* tetragonal AuBSe<sub>2</sub> (space group I-42d, #122): r2SCAN lowest q = 0 optical phonon frequency ν<sub>opt</sub> (minus sign if imaginary) -28.12 cm^-1
* rhombohedral Co<sub>2</sub>NiSn<sub>4</sub> (space group R-3m, #166), at the lattice parameters of Co<sub>2</sub>AgSn<sub>4</sub>: MACE-MPA-0 (machine-learned potential) lowest q = 0 optical phonon frequency ν<sub>opt</sub> (minus sign if imaginary) 72.19 cm^-1
* orthorhombic Y<sub>2</sub>PdCuAl<sub>4</sub> (space group Amm2, #38): PBEsol lowest q = 0 optical phonon frequency ν<sub>opt</sub> (minus sign if imaginary) 108.7 cm^-1, electron-phonon coupling constant λ 0.217, electron mean free path at 300 K 10.83 nm
* hexagonal CaTe (space group P6<sub>3</sub>/mmc, #194): r2SCAN lowest q = 0 optical phonon frequency ν<sub>opt</sub> (minus sign if imaginary) 84.75 cm^-1, κ<sub>l</sub>,avg (300 K) 5.025 W/m·K, lattice thermal conductivity perpendicular to the c axis at 300 K 4.710 W/m·K, κ<sub>L</sub> along the c axis at 300 K 5.654 W/m·K, mean κ<sub>lat</sub> of the monoisotopic crystal at T = 300 K 5.185 W/m·K
* orthorhombic VRh (space group Cmmm, #65), (100) biaxial strain, ε = +4.5%: HSE06 lowest q = 0 optical phonon frequency ν<sub>opt</sub> (minus sign if imaginary) 121.9 cm^-1
* tetragonal BaRu<sub>2</sub>C<sub>2</sub> (space group I4/mmm, #139): PBEsol lowest q = 0 optical phonon frequency ν<sub>opt</sub> (minus sign if imaginary) 69.08 cm^-1
* tetragonal BaMgAsBr (space group P4/nmm, #129): LDA lowest q = 0 optical phonon frequency ν<sub>opt</sub> (minus sign if imaginary) 51.07 cm^-1
* tetragonal Mg<sub>2</sub>PdNi (space group P4/mmm, #123): PET-OMat-S (machine-learned potential) lowest q = 0 optical phonon frequency ν<sub>opt</sub> (minus sign if imaginary) 101.6 cm^-1
* cubic Ca<sub>2</sub>PdAu (space group Fm-3m, #225), (110) biaxial strain, ε = -0.5%: SOGGA lowest q = 0 optical phonon frequency ν<sub>opt</sub> (minus sign if imaginary) 57.36 cm^-1
* Ar (space group Pm-3n): r²SCAN+D3(BJ) lowest q = 0 optical phonon frequency ν<sub>opt</sub> (minus sign if imaginary) 14.96 cm^-1
* trigonal TiTa<sub>2</sub>W<sub>3</sub> (space group P-3m1, #164): EAM (force field) lowest q = 0 optical phonon frequency ν<sub>opt</sub> (minus sign if imaginary) 112.5 cm^-1
* cubic Zr<sub>4</sub>BN<sub>3</sub> (space group Pm-3m, #221): HSE06 lowest q = 0 optical phonon frequency ν<sub>opt</sub> (minus sign if imaginary) 208.5 cm^-1